First-principles data

HSE06 run on Sr-Ir-Cu-Zn compound SrIrCuZn (R3m), -1.5% uniaxial strain along [1-100] finished: density of states within about 0.2 eV of the Fermi level = 0.342 states/eV per atom, mean Fermi velocity = 6.135 10⁵ m/s, energy relative to the unstrained cell = 1.960 meV/atom, uniaxial stress, positive in tension = -1.901 GPa
r²SCAN run on titanium germanide Ti2Ge (P-62m) finished: density of states within about 0.2 eV of the Fermi level = 0.564 states/eV per atom
OFR2 run on hafnium titanium niobium nitride Hf2TiNbN4 (P3m1) finished: density of states within about 0.2 eV of the Fermi level = 0.389 states/eV per atom
r²SCAN run on Lu2SnSe (R-3m), on the lattice of La2SnSe finished: density of states within about 0.2 eV of the Fermi level = 0.082 states/eV per atom
WC run on scandium indium nitride ScInN (R-3m) finished: density of states within about 0.2 eV of the Fermi level = 0.300 states/eV per atom
MS1 run on NbSiSb (P4/nmm) finished: density of states within about 0.2 eV of the Fermi level = 0.158 states/eV per atom
vdW-DF3-opt1 run on Ir-Pd-Al compound IrPd2Al4 (Cmmm) finished: density of states within about 0.2 eV of the Fermi level = 0.291 states/eV per atom
mBEEF run on Ti-Ru-Ir-In compound TiRuIrIn (F-43m) finished: density of states within about 0.2 eV of the Fermi level = 0.127 states/eV per atom